Computed values

According to r2SCAN meta-GGA, Cl-doped Rh Σ5 (310)[001] symmetric tilt grain boundary (fcc) (on a Rh site at a distance of 0.4 Å from the grain boundary plane, 1 solute atom per 0.91 nm² of boundary) (remark: this method missed its lab check) has a segregation energy relative to a substitutional site in bulk Rh (negative = favorable segregation) of -1.62 eV.
At the RPBE level, molybdenum at the coincidence-lattice interface of rhodium (111) with the oxygen-terminated (0001) face of α-quartz SiO2 (Γ = 1/0.81 atoms/nm², 13:4 interface supercell, twisted by 13.9°, SiO2 lattice strained -1.5% and -1.5%) (remark: not checked against measurements; an idealized interface, with no sites tried inside the SiO2) shows a minimum segregation energy over all sites, relative to a substitutional site in bulk Rh (negative if bound) of -1.00 eV.
At the DFT (PBEsol) level, Ni segregant at the Ti-terminated Rh(111)/TiN(111) coincidence interface (Γ = 1/1.00 atoms/nm², 16:13 interface supercell, twisted by 13.9°, TiN lattice strained -0.4% and -0.4%) (remark: not checked against measurements; an idealized interface, with no sites tried inside the TiN) shows a minimum segregation energy over all sites, relative to a substitutional site in bulk Rh (negative if bound) of -0.22 eV.